Calculated properties

1. HCOOH(ads) → HCOO(ads) + H(ads) on chd-precovered (1.2 nm⁻²) Ru(10-15), 1.69 nm² cell, chd: 1,3-cyclohexadiene: rev-vdW-DF2 TS O···H distance (bond cleavage) 1.36 Å, magnitude of the imaginary vibrational wavenumber at the saddle point, slab kept rigid 1058 cm^-1, total net Bader charge of the adsorbed species in the TS geometry -0.41 e, zero-point vibrational energy correction to the forward reaction barrier -0.18 eV